Computed values

Compound  Symmetry  Case  Method  Remark  Result
m-HfO<sub>2</sub>  -  carbon substitutional on oxygen adjacent to a tungsten substitutional on hafnium, -1 charge state, spin-1/2, at the O site with 4 Hf neighbors at an average distance of 2.20 Å, near-C1 symmetry  DD-PBE0 on HSE06 geometries  -  N↑ − N↓ summed over all C atoms -0.05 electrons; N↑ − N↓ summed over all Hf atoms 0.02 electrons; N↑ − N↓ summed over all O atoms 0.21 electrons; N↑ − N↓ summed over all W atoms 0.82 electrons
cubic diamond (C)  -  substitutional lithium impurity, charge q = +1, electron spin 1, symmetry ≈ C_3v  r²SCAN on HSE06 geometries  may be spin-contaminated  N↑ − N↓ summed over all C atoms 1.79 electrons; N↑ − N↓ summed over all Li atoms 0.21 electrons
4H-SiC  P6<sub>3</sub>mc  chlorine substitutional on carbon adjacent to a vanadium substitutional on silicon, S = 1/2 defect in 4H, Q = +3, occupying C_k and Si_k, ~Cs symmetry  r²SCAN on HSE06 geometries  -  N↑ − N↓ summed over all C atoms 0.02 electrons; N↑ − N↓ summed over all Cl atoms 0.01 electrons; N↑ − N↓ summed over all Si atoms 0.05 electrons; N↑ − N↓ summed over all V atoms 0.92 electrons